formula; case; functional; remark; result
unmodified RuAl (110) surface; ordered monolayer of the alkyne C8H6 (R-C≡CH → RCC* + ½ H2, R = phenyl); rev-vdW-DF2; "not checked against measurements; r2SCAN+rVV10's magnetism here may be an artefact; a small difference, which magnifies errors"; reaction energy per added molecule (on going from 3.19 to 3.99 per nm², negative if favourable) -2.9 eV
unmodified AlN (101̄0) surface; ordered monolayer of the carboxylic acid C13H10O2 (R-COOH → RCOO* + H*, R = biphenyl-4-yl, H* on a surface anion); r2SCAN+rVV10 on rev-vdW-DF2 geometries; "not checked against measurements; a small difference, which magnifies errors"; "reaction energy per added molecule (on going from 2.59 to 3.24 per nm², negative if favourable) -6.1 eV; reaction energy per added molecule (on going from 3.24 to 4.32 per nm², negative if favourable) -3.2 eV"
(111) face of bare nickel; ordered monolayer of the thiol C12H10S (R-SH → RS* + ½ H2, R = biphenyl-4-yl); optB88-vdW on rev-vdW-DF2 geometries; "not checked against measurements; a small difference, which magnifies errors"; "reaction energy per added molecule (on going from 3.21 to 3.85 per nm², negative if favourable) -2.2 eV; reaction energy per added molecule (on going from 3.85 to 4.81 per nm², negative if favourable) -2.2 eV"
clean hexagonal La₂O₃(0001) slab; ordered monolayer of the carboxylic acid C11H5F17O2 (R-COOH → RCOO* + H*, R = 1H,1H,2H,2H-perfluorodecyl, H* on a surface anion); BEEF-vdW on rev-vdW-DF2 geometries; "not checked against measurements; a small difference, which magnifies errors; at one density or more, includes a rearrangement of the surface"; "reaction energy per added molecule (on going from 2.49 to 2.99 per nm², negative if favourable) -2.1 eV; reaction energy per added molecule (on going from 2.99 to 3.74 per nm², negative if favourable) -3.6 eV"
clean wurtzite ZnO(101̄0); ordered monolayer of the carboxylic acid C13H23F3O2 (R-COOH → RCOO* + H*, R = 12,12,12-trifluorododecyl, H* on a surface anion); r2SCAN+rVV10 on rev-vdW-DF2 geometries; "not checked against measurements; a small difference, which magnifies errors"; "reaction energy per added molecule (on going from 2.39 to 2.98 per nm², negative if favourable) -3.7 eV; reaction energy per added molecule (on going from 2.98 to 3.98 per nm², negative if favourable) -2.6 eV"
unmodified GaN (101̄0) surface; ordered monolayer of the thiol C2H6S (R-SH → RS* + H*, R = ethyl, H* on a surface anion); rev-vdW-DF2; "not checked against measurements; a small difference, which magnifies errors"; "reaction energy per added molecule (on going from 2.43 to 3.04 per nm², negative if favourable) -2.9 eV; reaction energy per added molecule (on going from 3.04 to 4.06 per nm², negative if favourable) -2.7 eV"
pristine (101) face of TiO₂ in the anatase structure; ordered monolayer of the carboxylic acid C13H23F3O2 (R-COOH → RCOO* + H*, R = 12,12,12-trifluorododecyl, H* on a surface anion); BEEF-vdW on rev-vdW-DF2 geometries; "not checked against measurements; a small difference, which magnifies errors; at one density or more, protons moved, so the layer isn't quite the equation's product"; reaction energy per added molecule (on going from 3.45 to 3.88 per nm², negative if favourable) -0.6 eV
(110) face of bare tungsten; ordered monolayer of the carboxylic acid C8H8O2 (R-COOH → RCOO* + ½ H2, R = benzyl); rev-vdW-DF2; "not checked against measurements; a small difference, which magnifies errors"; reaction energy per added molecule (on going from 3.54 to 4.04 per nm², negative if favourable) -2.1 eV
bare GeO₂(110) in the rutile structure; ordered monolayer of the thiol C4H10S (R-SH → RS* + H*, R = butyl, H* on a surface anion); rev-vdW-DF2; "not checked against measurements; sensitive to the slab's thickness; a small difference, which magnifies errors"; reaction energy per added molecule (on going from 2.80 to 3.74 per nm², negative if favourable) -0.6 eV
bare Ir(111); ordered monolayer of the thiol C11H22S (R-SH → RS* + ½ H2, R = undec-10-enyl); rev-vdW-DF2; "not checked against measurements; a thicker slab probably binds a little more strongly; a small difference, which magnifies errors"; "reaction energy per added molecule (on going from 3.93 to 4.49 per nm², negative if favourable) -2.3 eV; reaction energy per added molecule (on going from 4.49 to 5.24 per nm², negative if favourable) -1.2 eV"
pristine (11̄02) face of the α polymorph of Al₂O₃; ordered monolayer of the sulfonic acid C10H5F17O3S (R-SO3H → RSO3* + H*, R = 1H,1H,2H,2H-perfluorodecyl, H* on a surface anion); optB88-vdW on rev-vdW-DF2 geometries; "not checked against measurements; a small difference, which magnifies errors"; "reaction energy per added molecule (on going from 2.05 to 2.74 per nm², negative if favourable) -4.6 eV; reaction energy per added molecule (on going from 2.74 to 3.08 per nm², negative if favourable) -3.8 eV"
bare tetragonal SrTiO3(001), SrO-ended; ordered monolayer of the thiol C4H10S (R-SH → RS* + H*, R = butyl, H* on a surface anion); r2SCAN+rVV10 on rev-vdW-DF2 geometries; "not checked against measurements; a small difference, which magnifies errors; at one density or more, protons moved, so the layer isn't quite the equation's product"; reaction energy per added molecule (on going from 3.30 to 4.95 per nm², negative if favourable) -1.1 eV